Computed values

AgCuAl(1 0 0) surface (I4mm), 7.8 Å slab
functional: DFT-LDA
density of states within about 0.2 eV of the Fermi level: 0.300 states/eV per atom

NbPt$_{3}$, (100)-oriented film, ~9 Å thick, outermost Pt replaced by Au
functional: r2SCAN meta-GGA
density of states within about 0.2 eV of the Fermi level: 0.546 states/eV per atom

Ti$_{6}$Ni$_{2}$N(1 0 0) surface (C2/m), 20.1 Å slab
functional: GGA-PBEsol
density of states within about 0.2 eV of the Fermi level: 1.059 states/eV per atom

ZrCuGe(0 0 1) surface (Pnma), 7.3 Å slab
functional: r2SCAN meta-GGA
density of states within about 0.2 eV of the Fermi level: 0.718 states/eV per atom